Simulation summary

compound; symmetry; system; method; remark; result
Sc₃RhNi₂; P4/mmm, no. 123; (110) surface plane, slab thickness = 8.9 Å; r²SCAN+rVV10; -; vacuum work function 3.8 eV
HfO2; P42/nmc; (101) surface, 8.8 Å film; r²SCAN+D3(BJ)-ATM; -; ionization potential (IP) 7.1 eV
La2YIrO7; Ama2; -; HSE06; -; largest local spin magnetic moment μ_spin 1.046 Bohr magnetons
B2 VRu; Pm3̄m, no. 221; Ca atom occupying a vanadium lattice site, 25% Ca-doped; r²SCAN; -; "lattice constant a 3.059 Å; ⟨d⟩ from the doped site to its 8 NNs 2.649 Å; relative change in volume per atom 7.519 %"
LaLuAl2O6; Imm2; neutral Lu-on-La antisite, 40-atom cell, from the pure elements; PBEsol; -; ΔEf 0.4 eV
Sc2IrCoGa4; Amm2; (010) surface, 4.1 Å film; BLYP; doubtful: it includes the strain energy of another functional's geometry; specific surface energy 1.1 J m-2
GaAl₃N₂P₂; P3m1, no. 156; (112̄0) surface plane, slab thickness = 3.5 Å; r²SCAN+rVV10; -; EA 3.0 eV
ordered Mg₀.₈₇₅Zn₀.₁₂₅O; P4/mmm, no. 123; neutral O vacancy (site 3 of 4), supercell size: 32 atoms, reference: pure elements; SevenNet-0+D3(BJ) (machine-learned potential); -; ΔEf 6.2 eV